Relaxed structures from a DFT study of Mn on In's site at the P core of the Lomer edge dislocation in InP (F-43m)

They can include metastable forms and reference structures, such as a clean host or a free molecule. Learned potentials proposed many of the starting structures, and made any amorphous part.

The defect in the dipole's cell (In279MnP280, charge -1, net moment 5 μB), relaxed in r2SCAN:
560
Lattice="20.6708 -20.9767 -2.0937 20.6722 20.9767 2.0832 0 0 16.707" pbc="T T T"
In 20.697 -18.76 -0.01
P 22.86 -17.257 -0.006
P 18.727 -17.204 -0.006
In 21.262 -12.773 -0.005
In 25.397 -12.801 -0.006
In 17.205 -12.652 -0.006
In 13.132 -12.452 -0.006
P 23.348 -11.26 -0.006
P 27.555 -11.345 -0.007
P 19.28 -11.203 -0.004
P 11.024 -11.095 -0.003
P 15.232 -11.098 -0.004
In 8.951 -6.916 -0.002
In 13.094 -6.916 -0.004
In 17.19 -6.832 -0.004
In 21.204 -6.74 -0.005
In 25.365 -6.73 -0.006
In 29.599 -6.636 -0.007
In 33.803 -6.638 -0.009
P 11.022 -5.534 -0.003
P 6.932 -5.433 -0.002
P 15.112 -5.433 -0.003
P 19.127 -5.227 -0.005
P 23.24 -5.224 -0.006
P 27.422 -5.171 -0.007
P 35.965 -5.165 -0.01
P 31.7 -5.048 -0.008
In 9.652 -1.224 -0.003
In 12.391 -1.224 -0.002
In 1.559 -0.763 -0.001
In 5.721 -0.845 -0.001
In 16.32 -0.845 -0.004
In 20.479 -0.765 -0.005
In 24.694 -0.732 -0.006
In 38.66 -0.706 -0.01
In 28.995 -0.639 -0.007
Mn 34.451 -0.628 -0.01
P 34.012 -2.055 1.994
In 37.287 2.237 2.036
In 33.471 2.708 2.019
P 20.223 -20.207 2.08
In 23.121 -15.783 2.082
In 18.999 -15.745 2.081
P 25.28 -14.31 2.082
P 21.109 -14.248 2.084
P 17.11 -14.086 2.082
In 19.296 -9.756 2.084
In 23.366 -9.757 2.083
In 27.553 -9.792 2.081
In 11.023 -9.691 2.085
In 15.218 -9.695 2.084
P 8.923 -8.322 2.086
P 13.123 -8.322 2.085
P 17.272 -8.254 2.085
P 25.454 -8.253 2.082
P 21.314 -8.219 2.083
P 29.624 -8.201 2.079
In 11.022 -4.126 2.086
In 7.062 -4.015 2.086
In 14.981 -4.015 2.085
In 18.9 -3.763 2.084
In 23.022 -3.736 2.083
In 27.282 -3.653 2.08
In 36.071 -3.624 2.07
In 31.763 -3.48 2.08
P 9.071 -2.576 2.086
P 12.973 -2.576 2.086
P 5.252 -2.279 2.087
P 16.79 -2.278 2.084
P 20.884 -2.22 2.083
P 25.053 -2.206 2.082
P 38.324 -2.204 2.071
P 29.383 -2.117 2.079
In 8.503 2.009 2.087
In 13.54 2.01 2.085
In 4.209 2.183 2.087
In 17.834 2.184 2.084
In 22.016 2.216 2.083
In 26.11 2.252 2.079
In 29.923 2.764 2.072
P 11.023 3.21 2.086
P 6.459 3.613 2.087
P 15.586 3.613 2.085
P 19.857 3.719 2.084
P 23.99 3.77 2.083
P 27.813 4.076 2.082
P 35.568 4.054 2.074
P 31.717 4.458 2.075
In 8.946 8.014 2.086
In 13.101 8.014 2.085
In 17.319 8.177 2.084
In 21.454 8.206 2.083
In 25.509 8.333 2.082
In 29.588 8.527 2.08
P 11.023 9.61 2.086
P 15.162 9.632 2.085
P 19.369 9.717 2.084
P 23.433 9.778 2.082
P 27.487 9.879 2.082
In 25.526 14.146 2.082
In 21.509 14.242 2.083
In 17.346 14.255 2.084
P 23.588 15.749 2.082
P 19.474 15.755 2.083
In 34.401 -0.674 4.123
P 36.673 0.834 4.15
In 20.694 -18.764 4.168
P 22.856 -17.258 4.17
P 18.721 -17.21 4.17
In 21.261 -12.774 4.172
In 25.396 -12.801 4.17
In 17.204 -12.652 4.169
In 13.132 -12.451 4.171
P 23.346 -11.26 4.171
P 27.555 -11.345 4.169
P 19.28 -11.204 4.172
P 11.024 -11.095 4.173
P 15.231 -11.098 4.172
In 8.951 -6.916 4.175
In 13.094 -6.916 4.173
In 17.189 -6.832 4.173
In 21.203 -6.74 4.172
In 25.364 -6.731 4.17
In 29.592 -6.644 4.167
In 33.804 -6.643 4.169
P 11.022 -5.534 4.174
P 6.932 -5.433 4.175
P 15.112 -5.433 4.174
P 19.127 -5.227 4.172
P 23.239 -5.224 4.171
P 27.42 -5.172 4.168
P 35.966 -5.165 4.157
P 31.695 -5.057 4.162
In 9.652 -1.224 4.174
In 12.391 -1.224 4.174
In 1.558 -0.764 4.173
In 5.72 -0.845 4.175
In 16.32 -0.845 4.173
In 20.479 -0.765 4.171
In 24.694 -0.733 4.169
In 38.681 -0.731 4.156
In 28.982 -0.646 4.161
P 7.934 0.618 4.175
P 14.108 0.618 4.173
P 3.75 0.738 4.175
P 18.292 0.738 4.172
P 22.487 0.769 4.171
P 26.705 0.831 4.169
P 30.58 1.383 4.164
P 32.813 1.375 4.157
In 11.023 4.807 4.174
In 6.653 5.106 4.175
In 15.392 5.106 4.173
In 19.593 5.195 4.172
In 23.716 5.236 4.171
In 27.7 5.509 4.169
In 35.685 5.492 4.155
In 31.701 5.814 4.159
P 8.921 6.446 4.175
P 13.125 6.446 4.174
P 17.436 6.667 4.173
P 21.606 6.729 4.171
P 25.6 6.899 4.171
P 29.597 7.132 4.167
P 33.801 7.134 4.166
In 11.025 11.176 4.174
In 15.165 11.186 4.173
In 19.349 11.223 4.172
In 23.418 11.226 4.171
In 27.499 11.283 4.17
P 17.262 12.726 4.171
P 25.445 12.724 4.17
P 13.094 12.775 4.173
P 21.4 12.76 4.171
In 19.682 17.248 4.168
In 23.812 17.215 4.171
P 21.829 18.756 4.17
In 37.274 2.242 6.24
In 33.471 2.749 6.244
P 20.224 -20.207 6.259
In 23.12 -15.784 6.259
In 18.996 -15.748 6.26
P 21.107 -14.25 6.26
P 25.278 -14.311 6.258
P 17.114 -14.082 6.26
In 19.295 -9.757 6.261
In 23.365 -9.757 6.259
In 27.552 -9.794 6.258
In 11.023 -9.692 6.262
In 15.218 -9.695 6.261
P 8.923 -8.323 6.263
P 13.122 -8.322 6.262
P 17.272 -8.254 6.261
P 25.453 -8.253 6.258
P 21.313 -8.22 6.26
P 29.623 -8.204 6.256
In 11.022 -4.125 6.263
In 7.062 -4.014 6.263
In 14.981 -4.015 6.262
In 18.899 -3.763 6.26
In 23.02 -3.737 6.259
In 27.272 -3.658 6.257
In 36.114 -3.66 6.25
In 31.706 -3.511 6.253
P 9.071 -2.575 6.262
P 12.973 -2.575 6.263
P 5.253 -2.279 6.264
P 16.79 -2.278 6.261
P 20.883 -2.22 6.26
P 25.05 -2.205 6.259
P 38.332 -2.203 6.251
P 29.371 -2.113 6.256
P 34.02 -2.109 6.25
In 8.502 2.009 6.263
In 13.54 2.01 6.262
In 4.207 2.183 6.264
In 17.834 2.183 6.26
In 22.016 2.215 6.259
In 26.109 2.252 6.257
In 29.921 2.759 6.253
P 11.022 3.21 6.263
P 6.457 3.613 6.263
P 15.586 3.613 6.262
P 19.857 3.719 6.26
P 23.99 3.769 6.26
P 27.813 4.074 6.258
P 35.574 4.071 6.254
P 31.699 4.472 6.255
In 8.945 8.013 6.263
In 13.101 8.013 6.262
In 17.32 8.176 6.261
In 21.454 8.206 6.26
In 25.51 8.333 6.259
In 29.589 8.525 6.255
P 11.023 9.609 6.262
P 15.162 9.631 6.261
P 19.369 9.717 6.26
P 23.434 9.777 6.259
P 27.488 9.878 6.258
In 25.526 14.146 6.259
In 21.509 14.241 6.259
In 17.349 14.252 6.257
P 23.588 15.749 6.259
P 19.474 15.756 6.257
P 22.856 -17.258 8.348
P 18.721 -17.21 8.35
In 21.261 -12.774 8.348
In 25.396 -12.802 8.347
P 23.346 -11.261 8.347
P 27.554 -11.346 8.346
P 19.28 -11.204 8.349
P 15.231 -11.098 8.35
In 13.094 -6.916 8.35
In 17.189 -6.832 8.35
In 21.203 -6.74 8.348
In 25.362 -6.732 8.347
In 29.588 -6.649 8.346
In 33.804 -6.65 8.344
P 19.127 -5.227 8.349
P 23.239 -5.224 8.348
P 27.419 -5.172 8.346
P 35.968 -5.172 8.343
P 31.694 -5.06 8.345
In 16.32 -0.845 8.35
In 20.479 -0.765 8.349
In 24.692 -0.733 8.348
In 38.689 -0.735 8.343
In 28.978 -0.647 8.346
In 34.415 -0.648 8.343
P 18.292 0.738 8.349
P 22.487 0.769 8.348
P 26.704 0.831 8.348
P 36.681 0.834 8.343
P 30.578 1.382 8.346
P 32.812 1.381 8.345
In 15.392 5.106 8.35
In 19.594 5.194 8.349
In 23.716 5.235 8.348
In 27.701 5.508 8.347
In 35.689 5.5 8.344
In 31.698 5.822 8.345
P 17.436 6.666 8.349
P 21.606 6.729 8.348
P 25.601 6.898 8.347
P 29.593 7.136 8.346
P 33.8 7.136 8.345
In 15.167 11.183 8.349
In 19.349 11.222 8.348
In 23.418 11.226 8.347
In 27.501 11.281 8.347
P 17.262 12.726 8.347
P 25.446 12.722 8.347
P 13.095 12.771 8.349
P 21.4 12.761 8.348
In 19.69 17.243 8.346
In 23.813 17.215 8.347
P 21.83 18.758 8.347
In 20.694 -18.764 8.351
In 17.204 -12.652 8.352
In 13.132 -12.452 8.352
P 11.024 -11.095 8.351
In 8.951 -6.916 8.351
P 11.022 -5.534 8.351
P 6.932 -5.433 8.351
P 15.112 -5.433 8.35
In 9.652 -1.224 8.351
In 12.391 -1.224 8.351
In 1.56 -0.765 8.353
In 5.72 -0.845 8.352
P 7.934 0.618 8.352
P 14.108 0.618 8.35
P 3.749 0.738 8.353
In 11.022 4.806 8.351
In 6.652 5.105 8.352
P 8.92 6.445 8.351
P 13.125 6.445 8.35
In 11.024 11.173 8.351
P 20.223 -20.207 10.439
In 23.121 -15.783 10.437
In 18.999 -15.745 10.439
P 25.28 -14.31 10.435
P 21.109 -14.248 10.436
P 17.111 -14.085 10.439
In 19.296 -9.757 10.438
In 23.365 -9.758 10.435
In 27.552 -9.794 10.435
In 11.023 -9.691 10.439
In 15.218 -9.695 10.438
P 8.923 -8.322 10.44
P 13.123 -8.322 10.438
P 17.272 -8.254 10.438
P 25.453 -8.253 10.436
P 21.314 -8.219 10.437
P 29.623 -8.204 10.436
In 11.022 -4.126 10.439
In 7.062 -4.015 10.44
In 14.981 -4.015 10.439
In 18.899 -3.763 10.437
In 23.02 -3.737 10.437
In 27.272 -3.658 10.436
In 36.115 -3.66 10.437
In 31.706 -3.511 10.437
P 9.071 -2.576 10.439
P 12.973 -2.575 10.44
P 5.253 -2.279 10.441
P 16.79 -2.278 10.438
P 20.883 -2.22 10.437
P 25.05 -2.205 10.437
P 38.332 -2.203 10.434
P 29.371 -2.113 10.437
P 34.02 -2.109 10.437
In 8.502 2.009 10.44
In 13.54 2.01 10.439
In 4.207 2.183 10.442
In 17.834 2.183 10.437
In 22.016 2.215 10.437
In 37.274 2.242 10.446
In 26.109 2.252 10.438
In 29.922 2.759 10.439
In 33.471 2.75 10.445
P 11.022 3.21 10.439
P 6.457 3.613 10.441
P 15.586 3.613 10.438
P 19.857 3.719 10.437
P 23.99 3.769 10.437
P 27.813 4.074 10.435
P 35.575 4.071 10.434
P 31.698 4.472 10.435
In 8.945 8.012 10.44
In 13.101 8.013 10.439
In 17.32 8.176 10.438
In 21.454 8.206 10.437
In 25.51 8.333 10.435
In 29.59 8.525 10.437
P 11.023 9.608 10.439
P 15.162 9.63 10.438
P 19.369 9.718 10.437
P 23.434 9.778 10.436
P 27.489 9.877 10.436
In 25.526 14.146 10.435
In 17.354 14.246 10.437
In 21.51 14.241 10.436
P 23.588 15.75 10.436
P 19.475 15.756 10.437
In 20.697 -18.76 12.529
P 22.86 -17.257 12.525
P 18.727 -17.205 12.525
In 21.262 -12.773 12.525
In 25.397 -12.801 12.524
In 17.205 -12.652 12.527
In 13.132 -12.452 12.529
P 23.348 -11.26 12.524
P 27.555 -11.345 12.524
P 19.28 -11.203 12.526
P 11.024 -11.095 12.527
P 15.232 -11.098 12.526
In 8.951 -6.916 12.528
In 13.094 -6.916 12.527
In 17.189 -6.832 12.526
In 21.203 -6.74 12.525
In 25.363 -6.731 12.524
In 29.592 -6.644 12.524
In 33.804 -6.643 12.52
P 11.022 -5.534 12.528
P 6.932 -5.433 12.528
P 15.112 -5.433 12.527
P 19.127 -5.227 12.526
P 23.239 -5.224 12.525
P 27.42 -5.172 12.525
P 35.966 -5.165 12.53
P 31.695 -5.057 12.528
In 9.652 -1.224 12.528
In 12.391 -1.224 12.528
In 1.558 -0.764 12.532
In 5.72 -0.845 12.53
In 16.32 -0.845 12.526
In 20.479 -0.765 12.526
In 24.693 -0.733 12.526
In 38.68 -0.73 12.53
In 28.982 -0.646 12.532
P 7.934 0.618 12.529
P 14.108 0.618 12.527
P 3.75 0.738 12.53
P 18.292 0.738 12.526
P 22.487 0.769 12.525
P 26.705 0.831 12.526
P 36.673 0.834 12.536
P 30.58 1.383 12.527
P 32.814 1.375 12.532
In 11.023 4.806 12.528
In 6.653 5.106 12.529
In 15.392 5.106 12.527
In 19.594 5.195 12.526
In 23.716 5.236 12.525
In 27.7 5.509 12.524
In 35.685 5.492 12.532
In 31.702 5.814 12.531
P 8.92 6.445 12.528
P 13.125 6.445 12.527
P 17.436 6.666 12.526
P 21.606 6.729 12.525
P 25.6 6.899 12.524
P 29.598 7.131 12.525
P 33.801 7.134 12.523
In 11.024 11.173 12.527
In 15.167 11.183 12.526
In 19.349 11.222 12.526
In 23.418 11.226 12.524
In 27.499 11.283 12.523
P 17.262 12.726 12.528
P 25.445 12.724 12.523
P 13.095 12.771 12.527
P 21.4 12.761 12.525
In 19.69 17.243 12.527
In 23.813 17.214 12.525
P 21.83 18.758 12.525
In 34.4 -0.674 12.564
P 20.226 -20.208 14.613
In 23.123 -15.782 14.613
In 19.003 -15.743 14.613
P 25.281 -14.309 14.612
P 21.111 -14.246 14.613
P 17.112 -14.085 14.614
In 19.296 -9.757 14.614
In 23.366 -9.757 14.613
In 27.554 -9.792 14.613
In 11.023 -9.691 14.616
In 15.218 -9.695 14.615
P 8.923 -8.322 14.617
P 13.123 -8.322 14.615
P 17.272 -8.254 14.615
P 25.454 -8.253 14.613
P 21.314 -8.219 14.614
P 29.624 -8.201 14.613
In 11.022 -4.126 14.616
In 7.062 -4.015 14.617
In 14.981 -4.015 14.615
In 18.9 -3.763 14.614
In 23.022 -3.736 14.613
In 27.282 -3.652 14.613
In 36.071 -3.624 14.617
In 31.762 -3.481 14.61
P 9.071 -2.576 14.616
P 12.973 -2.576 14.616
P 5.253 -2.279 14.618
P 16.79 -2.278 14.615
P 20.884 -2.22 14.614
P 25.053 -2.206 14.613
P 38.324 -2.203 14.614
P 29.383 -2.117 14.614
In 8.503 2.009 14.617
In 13.54 2.01 14.615
In 4.209 2.183 14.619
In 17.834 2.184 14.614
In 22.017 2.216 14.614
In 26.11 2.253 14.616
In 29.925 2.763 14.62
P 11.023 3.21 14.616
P 6.459 3.613 14.617
P 15.586 3.613 14.615
P 19.857 3.719 14.614
P 23.99 3.77 14.613
P 27.815 4.075 14.612
P 35.569 4.055 14.613
P 31.718 4.458 14.616
In 8.946 8.013 14.617
In 13.101 8.014 14.616
In 17.32 8.177 14.615
In 21.454 8.206 14.613
In 25.509 8.333 14.612
In 29.588 8.527 14.612
P 11.023 9.609 14.617
P 15.162 9.631 14.615
P 19.369 9.717 14.614
P 23.434 9.778 14.612
P 27.487 9.879 14.612
In 25.526 14.146 14.612
In 21.509 14.241 14.614
In 17.349 14.252 14.618
P 23.588 15.75 14.613
P 19.474 15.756 14.616
P 34.012 -2.055 14.692
In 37.286 2.237 14.65
In 33.473 2.708 14.669
P 7.935 0.618 16.706
P 14.108 0.618 16.704
P 3.752 0.738 16.706
P 18.291 0.738 16.703
P 22.486 0.769 16.702
P 26.704 0.829 16.701
P 36.634 0.82 16.696
P 32.819 1.255 16.697
P 30.587 1.383 16.7
In 11.023 4.807 16.705
In 6.654 5.106 16.706
In 15.392 5.106 16.704
In 19.593 5.195 16.702
In 23.715 5.236 16.701
In 27.699 5.509 16.7
In 35.687 5.491 16.698
In 31.696 5.817 16.699
P 8.921 6.446 16.705
P 13.125 6.446 16.704
P 17.436 6.667 16.703
P 21.606 6.73 16.702
P 25.599 6.899 16.7
P 29.593 7.135 16.699
P 33.8 7.133 16.698
In 11.025 11.176 16.704
In 15.165 11.186 16.703
In 19.349 11.223 16.703
In 23.418 11.226 16.701
In 27.499 11.283 16.7
P 17.262 12.726 16.704
P 25.445 12.724 16.7
P 13.094 12.775 16.704
P 21.4 12.76 16.702
In 19.682 17.249 16.705
In 23.812 17.215 16.701
P 21.829 18.756 16.702
